Calculated properties

amorphous HfO$_{2}$ surface with an OH density of 6.7 nm⁻², HfCl4 adsorbed on a full inhibitor layer of imidazole (bound by imidazole + OH* → C3H3N2* + H2O; 3.3 per nm²), 1.19 nm² periodic slab model
functional: r²SCAN+rVV10
remark: not checked against measurements; one patch of a glass that a learned potential made
adsorption energy of the intact molecule, negative when bound: -2.13 eV